DFT results

Within MS2, Al1 Pd2 Sn3 (#224) (remark: doubtful) is found to have a mean density of states in a window of roughly ±0.4 eV centred on EF of 0.383 states/eV per atom.

Al3 Zn1 (#12) was studied in r2SCAN meta-GGA, where its EPC constant λ equals 0.451 and its electronic MFP λe (T = 300 K) equals 17.61 nm.

Within rev-vdW-DF2, Ga2 Ir1 (#189) is found to have a formation energy per atom of -0.34 eV atom⁻¹.

When unstrained ZnO (hexagonal, P63mc) is measured, the band gap is 3.3 eV. Within GW (G0W0@PBEsol), ZnO (P42/mnm) (+2.4% uniaxial strain along [001]) is found to have a calculated smallest valence-to-conduction band gap at the same k-point of 2.238 eV.